Simulation summary

amorphous mixed oxide of indium, gallium and zinc in the atomic proportions 5:1:3, O atom (bonded to 2 In and 1 Ga; 3.88 Å from the defect) at interstitial H (charge +1; as a hydroxyl; nearest metals In at 2.5 Å, In at 2.5 Å, In at 3.0 Å, In at 3.0 Å and In at 3.0 Å) / DFT-r2SCAN (remark: not checked against measurements; a learned potential made the glass; without the cell's charged background, about 0.2 eV higher per unit of positive charge; with the core hole its sign may differ) / initial-state contribution to the O 1s binding energy shift from the average over O atoms in the defect-free film: -0.52 eV / initial-state O 1s core-level shift (CLS) from the same atom's binding energy in the pristine structure: 0.05 eV
LaF3(0001), reaction LaCl* + 2 F* → La vacancy + LaF2Cl(g) at a top La atom (originally bonded to 9 F), 1.33 nm² slab cell / RPBE//r2SCAN+rVV10 (remark: not checked against measurements) / energy change on desorption of the etch product: 3.03 eV
unsupported 8-cation-layer (101) slab cleaved from ferroelectric o-ZrO2 (Pca21), polar c axis, 37 Å² surface cell with 3 H2O adsorbed per face and 1 H⁺ moved from the P+ face to the P− face / LDA on r2SCAN+rVV10 geometries (remark: not checked against measurements; sensitive to the arrangement of H) / E_vac(P+ face) − E_vac(P− face): -0.30 eV
aqueous process that converts NH3 + Ga(OH)2(OGa(OH)2(H2O))(H2O) to Ga(OH)2(NH2)(H2O) + Ga(OH)3(H2O), 1 mol dm⁻³ in pure water, undissociated forms, no explicit solvent / r2SCAN-D4/SMD//B3LYP-D4 (remark: checked against only a few measurements) / ΔG of reaction (25 °C): 2.8 kJ mol⁻¹
bare Pt(111), reaction Si(nPr)(OMe)3 → Si(nPr)(OMe)2* + OMe* (Si(nPr)(OMe)3 = trimethoxy(propyl)silane), 1.07 nm² cell / r2SCAN+rVV10 (remark: its electronic state is in doubt) / net Bader charge of the reacting Si atom at the TS: 2.89 e / net Bader charge of the reacting O atom at the TS: -1.06 e
a-InGaZnO4 model prepared by cooling at 270 K/ps, O atom (bonded to 1 In, 1 Ga and 2 Zn; 2.98 Å from the defect) at an O vacancy holding two H (charge +2; as one H on metal and a hydroxyl; the missing O was bonded to 2 Ga and 1 Zn; nearest metals Ga at 1.8 Å, Zn at 1.9 Å, Ga at 2.4 Å, In at 2.8 Å and Zn at 3.6 Å) / DFT-r2SCAN (remark: not checked against measurements; a learned potential made the glass; includes a lasting rearrangement of the glass; without the cell's charged background, about 0.2 eV higher per unit of positive charge; with the core hole its sign may differ) / initial-state contribution to the O 1s binding energy shift from the average over O atoms in the defect-free film: -0.05 eV / initial-state O 1s core-level shift (CLS) from the same atom's binding energy in the pristine structure: -0.02 eV
amorphous SiO2 surface bearing 4.1 OH groups per nm², reaction O-H* + RuO4 → O-RuO3(OH)* at a full inhibitor layer of trimethoxy(phenyl)silane (bound by SiPh(OMe)3 + H* → SiC8H11O2* + CH4O; 2.1 per nm²), less one molecule per cell,, in-plane cell area 1.45 nm² / r2SCAN+rVV10 (remark: one patch of a glass that a learned potential made; the reference layer relaxed to a lower form; the slab has a lower form) / net Bader charge of the reacting Ru atom at the TS: 2.46 e
clean (110) surface of RuAl, C atom (in C2H6N; bonded to 3 H and N, and to Ru of the surface) of reacted Sn(NMe2)4 (split into C6H18N3Sn (on Al and Ru) and C2H6N (on Al and Ru)), θ = 1.00 nm⁻² / PBEsol ΔSCF on r2SCAN+rVV10 geometries (remark: its lab check passed, but had no case like this; other products may be lower) / BE(C 1s) relative to the Fermi edge with single-line experimental calibration: 285.32 eV